{"formula": "MgY2ScC", "sg": "P4/mmm", "xc": "r2SCAN+SOC", "density of states within about 0.4 eV of the Fermi energy [states/eV per atom]": 0.829}